Al3Hf2Zr2(10-12) surface (P6/mmm, hexagonal) by the study of adsorption in HSE06 (starting from r2SCAN's structures) -> energy of hydrogen adsorption with the Heyd–Scuseria–Ernzerhof (HSE06) functional -1.302 eV